Calculations on SiBr$_3$ (R$\bar{3}$, no. 148) (at 2 gigapascals) with rVV10 (remark: without LO-TO splitting) yield a maximum zone-center phonon frequency (no LO-TO splitting) of 545 cm-1.
With DFT (PBEsol), we obtain for SnZnSeTe (Pm, no. 6) (remark: without LO-TO splitting) a maximum zone-center phonon frequency (no LO-TO splitting) of 226 cm-1.